DFT results

## ordered Ca0.25Sr0.75S (#123), biaxial ε∥ = +1.5%, (100) plane
DFT (r2SCAN) results
strain-induced change in total energy: 4.090 meV atom⁻¹
mean in-plane stress σ∥ (positive = tensile): 1.606 GPa